Relaxed structures from a DFT study of the reaction Ge-Se + H2O → Ge-OH + H-Se of one molecule with one Ge-Se bond in amorphous GeSe2

They can include metastable forms, forms that only their symmetry keeps from distorting, and reference structures, such as a clean host or a free molecule. Many lattices were held, and may come from another functional. Learned potentials proposed many of the starting structures, and made any amorphous part.

A cell of the film with the gas or its products, at a minimum along the reaction's path (34 Ge, 2 H, 1 O and 68 Se atoms), relaxed in r2SCAN+rVV10:
105
Lattice="14.4029 -0.4137 -0.1666 -0.4284 14.7986 0.2895 -0.1702 0.2859 14.8278" pbc="T T T"
Se 12.732 0.126 -0.091
Ge 5.612 6.689 0.163
H 1.616 9.477 0.236
Se 5.502 4.306 0.499
Se 8.951 5.423 0.484
Se 0.652 12.639 0.915
Se 9.104 12.65 0.892
Se 9.666 1.901 1.034
O 2.113 9.676 1.079
Se 12.855 5.251 1.325
Se 5.746 11.273 1.329
Ge 6.925 13.322 1.466
H 1.454 9.963 1.744
Ge 3.427 8.197 1.853
Se 13.306 9.177 1.994
Se 5.757 7.672 2.308
Se 0.803 1.4 2.616
Se 1.899 6.495 2.558
Ge 12.584 7.052 2.844
Ge 5.147 4.273 2.853
Se 11.714 -0.198 3.14
Se 7.519 -0.105 3.114
Se 4.65 1.938 3.238
Se 3.438 13.44 3.27
Ge 4.593 11.391 3.414
Se 3.112 9.617 3.824
Se 7.223 4.703 3.932
Se 10.482 7.255 3.97
Ge 3.359 5.467 4.076
Ge 2.405 2.039 4.171
Ge 13.912 -0.103 4.338
Se -0.2 12.726 4.407
Se 13.953 6.681 4.762
Ge 10.516 0.103 5.106
Se 6.202 11.074 5.113
Ge 1.938 13.299 5.144
Se 11.509 3.48 5.218
Se 9.425 2.261 5.259
Se 1.956 4.052 5.319
Ge 6.851 13.311 5.33
Ge 6.462 1.792 5.408
Se 4.451 6.848 5.652
Ge 11.991 7.531 5.811
Se 2.385 0.586 6.034
Ge 6.179 5.226 6.02
Se 12.036 9.902 6.038
Se 9.027 12.937 6.158
Se 1.56 10.019 6.817
Se 5.387 14.468 6.77
Se 12.229 0.413 6.874
Se 2.814 11.983 6.955
Se 5.462 3.237 7.086
Se 7.972 6.387 7.064
Ge 11.84 4.186 7.484
Ge 13.853 10.258 7.56
Se 11.585 6.519 7.91
Se 14.026 3.403 7.982
Se 1.701 6.781 8.136
Se 5.115 9.047 8.067
Se -0.177 12.956 8.332
Ge 12.07 13.251 8.736
Ge 10.821 1.072 8.805
Ge 6.781 7.463 8.798
Se 10.505 11.531 8.883
Se 8.657 0.164 8.99
Se 6.667 11.547 9.036
Se 10.288 3.349 9.071
Ge 3.659 7.61 9.27
Se 13.289 9.128 9.562
Ge 8.602 12.68 9.832
Se 5.282 5.987 9.915
Ge 0.591 7.908 9.939
Se 2.484 0.308 10.017
Se 8.594 8.383 10.03
Se 2.535 4.108 10.231
Se 12.388 -0.003 10.251
Ge 0.185 4.402 10.398
Se 6.058 0.047 10.904
Ge 7.278 10.18 10.918
Se 2.536 8.77 10.995
Se 13.74 5.981 11.134
Ge 1.982 2.152 11.463
Se 14.174 2.362 11.92
Se 8.488 11.874 12.07
Ge 3.465 14.57 12.143
Se 5.603 9.28 12.339
Se -0.31 13.72 12.342
Se 9.581 0.456 12.404
Se 7.253 3.357 12.528
Ge 7.267 0.972 12.718
Se 11.054 4.3 12.901
Se 3.361 12.306 12.903
Se 7.061 7.596 13.344
Se 0.286 9.944 13.258
Se 3.249 1.49 13.359
Se 11.224 8.079 13.37
Ge 1.085 12.233 13.537
Ge 9.053 3.677 14.052
Se 11.337 11.451 14.103
Se 3.383 7.895 14.32
Ge 12.978 13.14 14.282
Ge 11.036 6.026 14.53
Ge 12.706 9.566 14.481
Ge 10.186 0.241 14.68
Se 6.126 0.548 14.747

A cell of the film with the gas or its products, at a minimum along the reaction's path (34 Ge, 2 H, 1 O and 68 Se atoms), relaxed in r2SCAN+rVV10:
105
Lattice="14.4029 -0.4137 -0.1666 -0.4284 14.7986 0.2895 -0.1702 0.2859 14.8278" pbc="T T T"
Se 12.823 0.177 -0.069
Se 6.408 0.342 -0.038
Ge 5.563 6.915 0.285
Se 8.974 5.566 0.373
Se 5.419 4.52 0.563
H 0.769 8.788 0.562
Se 9.21 12.719 0.849
Se 9.757 1.995 1.03
Se 0.6 12.521 0.992
Se 12.851 5.517 1.123
Se 5.85 11.339 1.25
Ge 7.042 13.371 1.446
O 0.761 8.696 1.536
Se 12.067 9.384 1.653
H 0.574 9.597 1.853
Ge 3.485 8.154 2.107
Se 5.807 7.749 2.504
Se 0.903 1.472 2.641
Se 2.048 6.393 2.733
Ge 12.41 7.257 2.668
Ge 5.267 4.317 2.938
Se 11.773 -0.223 3.142
Se 7.596 -0.11 3.129
Se 4.759 1.974 3.261
Ge 4.629 11.508 3.275
Se 3.522 13.582 3.279
Se 2.81 10.01 3.375
Se 7.38 4.74 3.957
Se 10.421 7.168 4.027
Ge 2.505 2.047 4.22
Ge 3.501 5.408 4.247
Ge 13.981 -0.057 4.342
Se -0.156 12.761 4.381
Se 13.995 7.021 4.454
Se 6.143 11.052 5.038
Ge 10.545 0.05 5.096
Ge 1.983 13.308 5.123
Se 9.494 2.236 5.24
Se 11.623 3.398 5.171
Ge 6.874 13.273 5.315
Ge 6.585 1.791 5.421
Se 2.11 3.998 5.49
Ge 12.053 7.565 5.711
Se 4.57 6.845 5.774
Se 2.457 0.559 6.055
Ge 6.364 5.266 6.06
Se 11.94 9.919 6.119
Se 9.049 12.873 6.147
Se 1.512 10.01 6.66
Se 5.458 14.472 6.77
Se 12.241 0.359 6.888
Se 2.818 11.922 6.902
Se 5.655 3.269 7.119
Se 8.091 6.483 7.147
Ge 11.994 4.135 7.415
Ge 13.852 10.241 7.524
Se 11.879 6.486 7.82
Se 14.134 3.26 7.966
Se 1.744 6.791 8.133
Se 5.114 9.078 8.16
Se -0.158 12.929 8.325
Ge 10.9 1.076 8.831
Ge 12.098 13.224 8.764
Ge 6.804 7.504 8.852
Se 8.715 0.208 8.995
Se 10.409 3.371 9.016
Se 10.511 11.527 8.97
Se 6.679 11.594 9.017
Ge 3.677 7.583 9.327
Se 13.359 9.148 9.574
Ge 8.61 12.721 9.85
Se 5.333 5.975 9.925
Ge 0.598 7.865 9.942
Se 2.598 0.305 10.032
Se 8.569 8.431 10.145
Se 2.612 4.108 10.236
Se 12.473 -0.011 10.265
Ge 0.252 4.345 10.364
Se 6.126 0.038 10.948
Ge 7.223 10.249 10.929
Se 13.702 5.9 11.046
Se 2.528 8.637 11.103
Ge 2.083 2.151 11.474
Se -0.136 2.749 12.09
Se 8.387 11.95 12.1
Ge 3.534 14.558 12.194
Se 5.527 9.386 12.341
Se 9.651 0.535 12.397
Se -0.117 13.828 12.412
Se 7.25 3.401 12.562
Ge 7.331 1.022 12.73
Se 11.046 4.347 12.811
Se 11.254 8.085 12.901
Se 3.415 12.303 12.993
Se 0.254 9.963 13.281
Se 3.349 1.517 13.379
Se 6.97 7.72 13.395
Ge 1.127 12.207 13.615
Se 11.322 11.675 13.66
Ge 9.083 3.759 14.039
Ge 12.474 9.681 14.172
Ge 11.023 6.187 14.307
Ge 13.045 13.188 14.266
Se 3.337 8.303 14.564
Ge 10.276 0.332 14.672

A cell of the film with the gas or its products, at a minimum along the reaction's path (34 Ge, 2 H, 1 O and 68 Se atoms), relaxed in r2SCAN+rVV10:
105
Lattice="14.4029 -0.4137 -0.1666 -0.4284 14.7986 0.2895 -0.1702 0.2859 14.8278" pbc="T T T"
Ge 10.377 -0.08 -0.095
Se 12.753 0.078 -0.015
Se 5.786 3.982 0.493
Se 8.986 5.391 0.457
O 2.741 9.389 0.69
Se 9.682 1.886 1.046
Ge 3.251 7.72 0.999
Se 0.687 12.537 0.993
Se 9.108 12.635 0.973
Se 12.823 5.157 1.411
Se 5.658 11.367 1.365
Ge 6.932 13.343 1.508
Se 5.458 7.628 1.794
Se 13.58 9.024 2
Se 1.779 6.569 2.465
Se 0.795 1.44 2.632
Ge 5.173 4.256 2.779
Ge 12.598 7.026 2.863
H 2.088 10.241 2.935
Se 7.503 -0.055 3.139
Se 11.674 -0.157 3.192
Se 4.636 1.955 3.287
Se 3.371 13.524 3.338
Ge 4.548 11.5 3.467
Se 3.128 9.668 3.812
Se 7.202 4.803 3.88
Ge 3.357 5.545 3.881
Se 10.48 7.308 3.949
Ge 2.379 2.114 4.189
Ge 13.881 -0.014 4.374
Se -0.241 12.808 4.474
Se 13.91 6.657 4.825
Se 6.186 11.136 5.127
Ge 10.475 0.159 5.155
Se 1.968 4.191 5.226
Ge 1.887 13.392 5.232
Se 9.401 2.327 5.296
Se 11.503 3.51 5.252
Ge 6.424 1.862 5.424
Ge 6.811 13.383 5.367
Se 4.421 6.935 5.489
Ge 11.95 7.568 5.825
Ge 6.133 5.319 5.948
Se 2.341 0.702 6.09
Se 11.979 9.938 6.05
Se 8.974 13.001 6.221
Se 1.453 10.105 6.733
Se 5.344 14.544 6.8
Se 12.185 0.447 6.932
Se 5.392 3.357 7.045
Se 7.926 6.454 7.013
Se 2.737 12.033 7.022
Ge 11.826 4.217 7.518
Ge 13.786 10.301 7.585
Se 11.521 6.549 7.92
Se 14.02 3.455 8.02
Se 5.076 9.099 7.978
Se 1.653 6.813 8.144
Se -0.228 12.985 8.392
Ge 6.731 7.523 8.746
Ge 12.025 13.282 8.794
Ge 10.807 1.1 8.879
Se 10.454 11.565 8.944
Se 8.64 0.19 9.084
Se 10.273 3.381 9.11
Se 6.601 11.59 9.107
Ge 3.611 7.7 9.212
Se 13.207 9.146 9.569
Se 5.218 6.056 9.857
Ge 0.559 7.984 9.93
Ge 8.551 12.694 9.915
Se 8.55 8.431 9.983
Se 2.455 0.301 10.073
Se 12.396 0.033 10.307
Se 2.552 4.109 10.261
Ge 0.21 4.448 10.436
Se 2.499 8.997 10.85
Se 6.036 0.081 10.926
Ge 7.221 10.174 10.95
Se 13.824 6.041 11.206
Ge 1.975 2.163 11.505
Se 14.178 2.411 11.963
Se 8.441 11.834 12.141
Ge 3.454 14.575 12.191
Se 5.563 9.116 12.288
Se -0.315 13.703 12.441
Se 9.604 0.396 12.451
Se 7.337 3.339 12.484
Ge 7.294 0.955 12.734
Se 11.127 4.27 12.92
Se 3.379 12.316 12.946
Se 7.086 7.419 13.164
Se 0.309 9.936 13.249
Se 3.234 1.498 13.404
Se 11.284 8.054 13.448
Ge 1.106 12.199 13.594
Se 3.259 6.84 13.762
Ge 9.114 3.647 14.043
Se 11.363 11.382 14.254
Ge 12.998 13.077 14.388
Ge 12.799 9.524 14.547
Ge 11.088 5.985 14.563
Ge 5.434 6.563 14.654
Se 6.136 0.545 14.751
H 1.879 9.663 14.817

A cell of the film after the reaction (34 Ge, 2 H, 1 O and 68 Se atoms), relaxed in r2SCAN+rVV10:
105
Lattice="14.4029 -0.4137 -0.1666 -0.4284 14.7986 0.2895 -0.1702 0.2859 14.8278" pbc="T T T"
Ge 10.379 -0.081 -0.093
Se 12.755 0.085 -0.007
Se 5.788 3.99 0.495
Se 8.991 5.392 0.462
O 2.752 9.411 0.688
Ge 3.255 7.739 1.004
Se 0.695 12.546 1.001
Se 9.104 12.634 0.974
Se 9.685 1.882 1.053
Se 12.827 5.165 1.417
Se 5.653 11.367 1.365
Ge 6.928 13.343 1.511
Se 5.459 7.638 1.801
Se 13.591 9.032 2.004
Se 1.78 6.581 2.462
Se 0.778 1.44 2.629
Ge 5.168 4.255 2.78
Ge 12.606 7.035 2.865
H 2.101 10.198 2.907
Se 7.496 -0.056 3.143
Se 11.662 -0.176 3.194
Se 4.622 1.956 3.284
Se 3.375 13.524 3.344
Ge 4.543 11.495 3.468
Se 3.126 9.662 3.823
Se 7.195 4.799 3.888
Ge 3.356 5.551 3.877
Se 10.484 7.315 3.94
Ge 2.364 2.117 4.186
Ge 13.871 -0.026 4.367
Se -0.241 12.801 4.471
Se 13.911 6.667 4.832
Se 6.179 11.133 5.13
Ge 10.466 0.149 5.157
Se 11.486 3.51 5.24
Se 1.952 4.2 5.21
Ge 1.884 13.395 5.231
Se 9.393 2.32 5.295
Ge 6.409 1.856 5.433
Ge 6.797 13.381 5.37
Se 4.418 6.933 5.494
Ge 11.943 7.576 5.822
Ge 6.122 5.311 5.954
Se 2.325 0.706 6.087
Se 11.975 9.944 6.052
Se 8.959 12.997 6.228
Se 1.448 10.107 6.728
Se 5.328 14.538 6.805
Se 12.183 0.441 6.925
Se 5.368 3.351 7.046
Se 7.919 6.431 7.029
Se 2.736 12.032 7.018
Ge 11.811 4.22 7.506
Ge 13.787 10.301 7.585
Se 11.503 6.551 7.913
Se 14.008 3.461 7.995
Se 5.086 9.085 7.989
Se 1.66 6.819 8.14
Se -0.227 12.985 8.39
Ge 6.731 7.503 8.765
Ge 12.025 13.278 8.791
Ge 10.808 1.098 8.874
Se 10.454 11.562 8.936
Se 8.643 0.186 9.085
Se 10.27 3.378 9.107
Se 6.605 11.58 9.108
Ge 3.614 7.697 9.225
Se 13.21 9.142 9.567
Se 5.212 6.049 9.881
Ge 0.565 7.984 9.926
Ge 8.552 12.689 9.914
Se 8.554 8.418 9.993
Se 2.469 0.283 10.065
Se 2.547 4.094 10.199
Se 12.397 0.031 10.301
Ge 0.209 4.444 10.41
Se 6.048 0.076 10.929
Se 2.498 8.998 10.855
Ge 7.229 10.167 10.954
Se 13.834 6.033 11.197
Ge 1.987 2.162 11.47
Se -0.212 2.819 12.104
Se 8.45 11.829 12.141
Ge 3.465 14.579 12.192
Se 5.567 9.118 12.293
Se -0.304 13.718 12.45
Se 9.613 0.395 12.452
Se 7.35 3.338 12.491
Ge 7.303 0.955 12.737
Se 11.14 4.269 12.931
Se 3.387 12.325 12.96
Se 7.089 7.423 13.174
Se 0.314 9.947 13.254
Se 3.249 1.525 13.378
Se 11.288 8.062 13.455
Ge 1.113 12.21 13.601
Se 3.261 6.856 13.768
Ge 9.125 3.647 14.051
Se 11.372 11.393 14.265
Ge 13.007 13.089 14.396
Ge 11.092 5.99 14.568
Ge 12.805 9.531 14.553
Ge 5.435 6.571 14.663
Se 6.14 0.549 14.752
H 1.884 9.684 14.821

A cell of the film with the gas or its products, at a minimum along the reaction's path (34 Ge, 2 H, 1 O and 68 Se atoms), relaxed in r2SCAN+rVV10:
105
Lattice="14.4688 0.1733 -0.3084 0.1747 14.6776 0.3222 -0.3135 0.3205 15.156" pbc="T T T"
Ge 10.16 3.667 0.031
Ge 1.443 3.244 0.286
Se 0.69 5.514 0.43
Se 4.078 7.563 0.53
Se 6.305 12.507 0.533
Se 11.529 9.026 0.558
Ge 2.396 9.219 0.578
Ge 14.321 0.911 0.812
Se 12.182 4.688 0.81
Ge 4.772 14.409 0.94
Ge 6.794 2.925 1.212
Se 8.148 9.904 1.517
Se 10.253 13.049 1.503
Se 0.249 13.026 1.573
Se 12.19 1.456 1.783
Se 6.04 5.116 1.883
Se 9.069 2.839 1.954
Se 5.63 1.176 2.255
Se 1.478 1.997 2.317
Ge 10.108 8.697 2.445
Se 1.324 9.517 2.676
Ge 5.582 11.976 2.706
Se 9.374 6.501 2.796
Ge 11.534 5.519 2.928
Se 3.681 13.327 2.864
Se 5.2 9.629 3.003
Ge 9.057 11.665 3.008
Ge 11.543 14.194 3.143
Se 13.284 7.092 3.183
Ge 6.128 4.678 4.223
Ge 3.147 9.665 4.174
Se 10.381 10.133 4.304
Se 7.305 12.551 4.295
Se 9.83 0.285 4.467
Se 13.063 13.033 4.542
Se 11.473 3.947 4.72
Se 7.35 2.707 4.76
Se 3.974 4.04 5.06
Se 2.56 11.6 5.415
Ge 13.269 7.56 5.524
Se 14.253 9.712 5.52
Se 7.027 6.513 5.577
Se 3.392 7.783 5.571
Ge 5.345 2.349 5.998
Ge 11.557 13.877 6.203
Se 4.825 14.779 6.219
Ge 10.547 5.324 6.443
Se 11.079 7.612 6.419
Ge 1.52 8.314 6.937
Se 8.24 5.294 7.121
Se 10.442 11.913 7.078
Se 0.336 6.275 7.292
Se 12.445 0.643 7.359
H 13.141 11.559 7.58
Ge 3.095 11.4 7.717
Ge 3.355 0.252 7.893
Se 2.192 2.334 7.878
Se 5.479 11.58 7.855
Ge 10.344 1.849 8.012
Se 6.03 2.821 8.209
Se 11.696 4.119 8.233
O 13.782 11.961 8.19
Se 1.796 13.332 8.232
H 13.389 12.819 8.433
Se 3.798 5.878 8.949
Se 2.234 9.493 8.873
Ge 3.922 3.501 9.029
Se 12.833 9.188 9.059
Ge 9.746 12.336 9.314
Se 8.084 14.007 9.671
Se 8.814 10.23 9.845
Ge 5.979 12.846 9.809
Se 9.762 6.936 10.229
Se 10.897 1.282 10.356
Se 4.547 14.63 10.354
Ge 11.057 4.98 10.504
Se 11.633 12.904 10.633
Ge 12.845 10.865 10.716
Ge 11.875 7.878 10.778
Se 7.716 3.568 10.886
Ge 3.748 5.566 11.324
Se 13.067 5.906 11.347
Se 3.706 3.195 11.371
Ge 9.944 3.038 11.54
Se 0.544 11.538 11.489
Se 5.72 11.615 11.823
Ge 7.931 10.845 11.97
Se 2.041 6.926 12.216
Se 11.834 9.545 12.451
Se 5.587 6.409 12.615
Ge 7.138 4.647 12.919
Se 7.94 8.873 13.288
Se 9.274 12.231 13.418
Se 10.423 2.228 13.704
Ge 0.497 11.305 13.83
Se 14.133 2.341 13.876
Se 3.157 0.71 13.985
Se 8.927 5.794 13.985
Se 6.422 2.727 14.066
Se 3.274 4.021 14.546
Ge 2.45 6.264 14.505
Se 0.127 9.019 14.479
Se 13.271 12.937 14.452
Ge 9.288 10.242 14.659
Se 2.671 11.608 14.694

A cell of the film with the gas or its products, at a minimum along the reaction's path (34 Ge, 2 H, 1 O and 68 Se atoms), relaxed in r2SCAN+rVV10:
105
Lattice="14.4688 0.1733 -0.3084 0.1747 14.6776 0.3222 -0.3135 0.3205 15.156" pbc="T T T"
Ge 10.22 3.648 0.012
Ge 1.548 3.383 0.293
Se 0.781 5.653 0.424
Se 4.178 7.696 0.421
Ge 2.467 9.331 0.512
Se 11.655 9.165 0.558
Se 6.411 12.53 0.571
Ge 14.394 1.078 0.797
Se 12.189 4.78 0.802
Ge 4.814 14.387 0.929
Ge 6.857 2.899 1.192
Se 0.309 13.181 1.442
Se 10.491 13.207 1.609
Se 12.287 1.596 1.823
Se 8.362 10.076 1.766
Se 9.135 2.767 1.919
Se 6.16 5.08 1.974
Se 5.643 1.181 2.23
Se 1.593 2.108 2.301
Ge 10.388 8.871 2.557
Se 1.455 9.6 2.642
Se 9.447 6.739 2.843
Ge 5.735 12.027 2.766
Ge 11.526 5.59 2.924
Se 3.765 13.291 2.878
Se 5.382 9.671 3.095
Se 13.272 7.179 3.187
Ge 9.31 11.866 3.156
Ge 11.921 14.242 3.206
Ge 3.276 9.65 4.162
Ge 6.238 4.501 4.284
Se 10.834 10.402 4.322
Se 13.854 13.339 4.267
Se 7.452 12.687 4.359
Se 11.488 3.98 4.683
Se 7.398 2.486 4.827
Se 4.054 3.912 5.08
Se 10.565 14.528 5.141
Ge 13.265 7.596 5.54
Se 3.424 7.717 5.511
Se 14.303 9.726 5.526
Se 2.671 11.549 5.451
Se 7.114 6.315 5.663
Ge 5.365 2.193 6.052
Ge 12.645 13.983 6.212
Se 4.698 14.667 6.285
Se 11.063 7.622 6.427
Ge 10.625 5.313 6.475
Ge 1.553 8.259 6.877
H 10.858 11.695 7.059
Se 8.351 5.112 7.202
Se 0.338 6.241 7.239
Se 9.421 11.291 7.159
O 12.534 12.451 7.151
Se 13.146 0.979 7.362
Ge 3.094 11.31 7.772
Ge 10.837 1.815 7.883
Se 2.125 2.292 7.933
Se 5.449 11.505 8.088
H 12.421 12.666 8.103
Se 11.907 4.197 8.226
Se 1.683 13.19 8.243
Se 6.019 2.653 8.274
Ge 3.389 14.851 8.276
Se 3.829 5.794 8.893
Se 2.241 9.372 8.865
Ge 3.918 3.417 9.043
Se 12.813 9.22 8.99
Ge 9.344 11.968 9.399
Se 7.948 13.817 9.963
Ge 5.798 12.781 10.064
Se 9.813 6.888 10.222
Se 11.076 1.247 10.31
Se 8.476 9.968 10.262
Se 11.433 12.769 10.277
Ge 11.181 4.977 10.485
Se 4.307 14.56 10.464
Ge 11.903 7.89 10.732
Ge 12.764 10.852 10.689
Se 7.858 3.517 10.858
Ge 3.812 5.559 11.277
Se 13.153 5.972 11.347
Se 3.719 3.192 11.398
Se 0.424 11.65 11.392
Ge 10.102 2.999 11.484
Se 2.134 6.979 12.145
Se 5.47 11.621 12.119
Ge 7.662 10.795 12.308
Se 11.807 9.55 12.428
Se 5.7 6.392 12.503
Ge 7.218 4.604 12.873
Se 9.2 12.246 13.472
Se 10.54 2.222 13.68
Se 7.764 8.906 13.741
Ge 0.519 11.421 13.751
Se 3.174 0.691 13.991
Se 6.452 2.713 14.038
Se 8.953 5.772 13.991
Se -0.263 2.355 14.183
Se 13.359 13.153 14.285
Se 0.177 9.138 14.431
Ge 2.521 6.389 14.453
Se 3.378 4.171 14.552
Se 2.694 11.732 14.618
Ge 9.317 10.329 14.812

A cell of the film after the reaction (34 Ge, 2 H, 1 O and 68 Se atoms), relaxed in r2SCAN+rVV10:
105
Lattice="14.4688 0.1733 -0.3084 0.1747 14.6776 0.3222 -0.3135 0.3205 15.156" pbc="T T T"
Ge 10.24 3.658 0.022
Ge 1.57 3.392 0.299
Se 0.805 5.661 0.429
Se 4.2 7.704 0.415
Ge 2.48 9.331 0.502
Se 11.646 9.16 0.552
Se 6.419 12.523 0.575
Ge 14.415 1.091 0.806
Se 12.207 4.797 0.806
Ge 4.832 14.387 0.93
Ge 6.879 2.9 1.201
Se 0.347 13.197 1.454
Se 10.482 13.223 1.608
Se 12.301 1.609 1.821
Se 8.365 10.081 1.774
Se 9.156 2.782 1.932
Se 6.17 5.075 1.983
Se 5.68 1.167 2.233
Se 1.611 2.121 2.31
Ge 10.39 8.873 2.559
Se 1.46 9.592 2.63
Ge 5.738 12.023 2.77
Ge 11.546 5.599 2.931
Se 9.459 6.738 2.857
Se 3.773 13.295 2.877
Se 5.386 9.667 3.097
Se 13.281 7.196 3.19
Ge 9.312 11.876 3.161
Ge 11.915 14.26 3.202
Ge 3.275 9.647 4.154
Ge 6.252 4.493 4.291
Se 10.845 10.413 4.316
Se 13.844 13.352 4.265
Se 7.451 12.684 4.367
Se 11.521 3.993 4.695
Se 7.412 2.478 4.834
Se 4.066 3.904 5.08
Se 10.559 14.553 5.137
Se 2.674 11.551 5.438
Ge 13.267 7.609 5.544
Se 3.429 7.719 5.51
Se 14.311 9.735 5.529
Se 7.123 6.306 5.673
Ge 5.375 2.186 6.053
Ge 12.637 14.004 6.209
Se 4.699 14.663 6.275
Se 11.068 7.633 6.434
Ge 10.645 5.322 6.484
Ge 1.559 8.262 6.877
H 10.852 11.694 7.053
O 12.521 12.47 7.147
Se 8.372 5.106 7.207
Se 0.339 6.248 7.241
Se 9.42 11.276 7.158
Se 13.155 0.993 7.358
Ge 3.099 11.31 7.759
Ge 10.855 1.829 7.913
Se 2.13 2.293 7.923
Se 5.454 11.502 8.076
H 12.408 12.685 8.099
Se 11.922 4.212 8.244
Se 1.682 13.186 8.226
Se 6.026 2.648 8.274
Ge 3.385 14.849 8.263
Se 3.834 5.788 8.892
Se 2.249 9.377 8.861
Ge 3.923 3.411 9.04
Se 12.828 9.232 9.004
Ge 9.339 11.966 9.395
Se 7.944 13.817 9.949
Ge 5.796 12.781 10.052
Se 9.829 6.902 10.238
Se 11.137 1.266 10.334
Se 8.478 9.968 10.271
Se 11.423 12.779 10.274
Se 4.299 14.553 10.45
Ge 11.198 4.993 10.506
Ge 11.918 7.905 10.748
Ge 12.766 10.874 10.693
Se 7.887 3.498 10.866
Ge 3.828 5.55 11.276
Se 3.735 3.184 11.396
Se 13.168 5.991 11.368
Se 0.418 11.687 11.399
Ge 10.136 3.005 11.503
Se 2.15 6.969 12.144
Se 5.464 11.625 12.108
Ge 7.654 10.798 12.311
Se 11.815 9.572 12.436
Se 5.721 6.384 12.493
Ge 7.241 4.6 12.871
Se 9.193 12.248 13.476
Se 10.565 2.227 13.699
Se 7.75 8.911 13.746
Ge 0.527 11.431 13.756
Se 3.189 0.7 13.998
Se 6.479 2.714 14.047
Se 8.972 5.775 13.99
Se -0.242 2.365 14.189
Se 13.369 13.152 14.317
Se 0.194 9.141 14.414
Ge 2.544 6.391 14.453
Se 3.401 4.174 14.558
Se 2.705 11.737 14.618
Ge 9.306 10.331 14.816

A cell of the film with the gas or its products, at a minimum along the reaction's path (34 Ge, 2 H, 1 O and 68 Se atoms), relaxed in r2SCAN+rVV10:
105
Lattice="14.4688 0.1733 -0.3084 0.1747 14.6776 0.3222 -0.3135 0.3205 15.156" pbc="T T T"
Ge 10.215 3.665 -0.018
Ge 1.574 3.241 0.426
Se 4.211 7.589 0.631
Ge 2.522 9.245 0.64
Se 11.631 9.159 0.595
Se 6.382 12.549 0.588
Se 0.87 5.509 0.723
Se 12.204 4.758 0.763
Ge 14.414 0.923 0.868
Ge 4.81 14.407 0.983
Ge 6.868 2.873 1.191
Se 8.25 10.045 1.541
Se 0.29 13.032 1.561
Se 10.342 13.222 1.605
Se 12.302 1.514 1.823
Se 6.175 5.09 1.845
Se 9.149 2.769 1.897
Se 5.675 1.183 2.285
Se 1.62 1.918 2.403
Ge 10.197 8.823 2.467
Se 9.413 6.636 2.743
Se 1.458 9.556 2.732
Ge 5.691 12.032 2.782
Ge 11.549 5.61 2.873
Se 3.742 13.317 2.91
Se 5.36 9.68 3.11
Ge 9.164 11.791 3.062
Se 13.322 7.156 3.17
Ge 11.697 14.273 3.263
Ge 6.103 4.68 4.182
Ge 3.279 9.683 4.231
Se 10.458 10.231 4.35
Se 7.412 12.669 4.357
Se 13.315 13.025 4.459
Se 11.361 4.033 4.659
Se 10.186 0.358 4.754
Se 7.265 2.708 4.883
Se 3.896 4.078 4.889
Se 6.972 6.64 5.351
Ge 13.32 7.621 5.514
Se 14.346 9.755 5.54
Se 2.657 11.594 5.483
Se 3.487 7.783 5.609
Se 4.385 0.181 5.85
Ge 5.154 2.406 6.003
Ge 12.055 13.866 6.319
Ge 10.526 5.447 6.395
Se 11.127 7.716 6.389
Ge 1.587 8.312 6.937
H 8.361 2.815 7.084
Se 8.185 5.695 7.062
Se 10.888 11.908 7.146
Se 0.355 6.298 7.285
Se 13.119 0.508 7.445
Ge 10.924 1.789 7.807
Ge 3.236 11.35 7.77
Se 5.616 11.575 7.826
Ge 3.228 0.224 7.94
Se 1.894 2.209 8.013
O 8.663 2.685 8.006
Se 11.819 4.287 8.118
Se 5.693 2.954 8.229
Se 1.804 13.156 8.369
H 8.235 3.395 8.515
Se 2.327 9.447 8.894
Se 12.907 9.288 9.029
Ge 3.574 3.505 9.087
Se 3.457 5.88 9.051
Ge 9.964 12.397 9.278
Se 8.249 14.061 9.487
Ge 6.149 12.897 9.729
Se 9.004 10.304 9.846
Se 11.108 1.337 10.248
Se 9.861 7.002 10.187
Se 4.633 14.623 10.291
Ge 11.13 5.021 10.403
Se 11.834 12.969 10.641
Ge 11.996 7.916 10.732
Ge 12.94 10.888 10.778
Se 7.737 3.422 10.911
Se 13.145 5.913 11.289
Ge 10.045 3.046 11.419
Se 3.544 3.175 11.438
Ge 3.649 5.542 11.419
Se 0.692 11.435 11.517
Se 5.909 11.744 11.791
Ge 8.106 10.936 11.958
Se 2.037 6.946 12.411
Se 11.952 9.522 12.469
Se 5.612 6.351 12.553
Ge 7.149 4.582 12.898
Se 8.055 8.978 13.301
Se 9.451 12.318 13.411
Se 10.557 2.282 13.609
Ge 0.619 11.303 13.864
Se 3.179 0.713 14.041
Se 6.468 2.654 14.05
Se 8.898 5.774 13.967
Se -0.235 2.247 14.279
Se 13.407 13.006 14.368
Se 3.378 4.032 14.63
Se 0.228 9.038 14.579
Ge 2.553 6.272 14.671
Ge 9.388 10.356 14.683
Se 2.796 11.612 14.718
